Computed values

AlSeBr [P2_1/c, monoclinic] by r2SCAN+D4 → formation energy -1.13 eV/atom